Computed values

Crystal, Symmetry, Theory, Volume [Å³ per atom]
Sc₂Co₂Ca₅O₁₂, C2, r²SCAN+U, 12.2